Computed values

Calculations on Fe3Se (space group P4/nmm) with DFT-r2SCAN yield a cell volume per atom of 15.9 Å3/atom.

With DFT-r2SCAN, we obtain for NbHf₃N₄ (space group Cmmm) a cell volume per atom of 11.4 Å3/atom.

Calculations on Mo₂GeSiAs₂ (space group Cm) with DFT-r2SCAN yield a cell volume per atom of 16.5 Å3/atom.

Calculations on PaFrO₃ (space group Fd3̄m) with DFT-r2SCAN yield a cell volume per atom of 20.5 Å3/atom.

Calculations on PtBa₂Te (space group Fm3̄m) with r²SCAN+rVV10 yield a cell volume per atom of 32.5 Å3/atom.

Calculations on Zn₂Ge₂Sb₃As (space group C2) with DFT-r2SCAN yield a cell volume per atom of 26.9 Å3/atom.

With r²SCAN+rVV10, we obtain for SrGe₂S₂ (space group P3̄m1) a cell volume per atom of 26.2 Å3/atom.

Calculations on K₅O₂Br₃ (space group C2/m) with r²SCAN+rVV10 yield a cell volume per atom of 30.0 Å3/atom.